Crystal	Space group	System	Theory	Result
Cd3SSeTe	P3m1	(11-20) surface, 4.4 Å film	PBEsol+D3(BJ)	ionization potential 5.76 eV
Cd5Hg2ZnSe8	Cm	-	PBEsol	bulk modulus 53 GPa